{"formula": "bare Ru(0001) surface", "case": "surface Ru atom (bonded to 9 Ru, and to N of the adsorbate; 0.1 Å above the adsorbate-free surface's top heavy atom; one of 4 alike) beside reacted Ta(NMe2)5 (split into C8H24N4Ta (on Ru) and C2H6N (on Ru)), at a coverage of 0.99/nm²", "xc": "r²SCAN on r²SCAN+rVV10 geometries", "remark": "other products may be lower", "initial-state Bader charge of Ru (no core hole) [e]": 0.02, "Bader atomic charge q(Ru) in the core-hole final state, hole charge counted [e]": -0.24, "max–min spread in initial-state Ru 3d5/2 chemical shifts among like atoms [eV]": 0.06}